{"compound": "wolframite-type TaScO4", "method": "DFT-PBEsol", "mean distance from Ta to its 6 nearest neighbours [Å]": 2.003}
{"compound": "Nb3TaN4O4", "space_group": "Cm, monoclinic", "method": "DFT-PBEsol", "mean distance from Ta to its 6 nearest neighbours [Å]": 2.062, "mean distance from Nb to its 6 nearest neighbours [Å]": 2.049}
{"compound": "ordered Ta0.5Nb2.5N5", "space_group": "Cm, monoclinic", "method": "DFT-PBEsol", "mean distance from Ta to its 6 nearest neighbours [Å]": 2.078, "mean distance from Nb to its 6 nearest neighbours [Å]": 2.081}